Computed values

clinopyroxene CrNaGe2O6 | r2SCAN+U | gravimetric heat capacity at constant volume (298 K) 0.574 kJ/(kg K)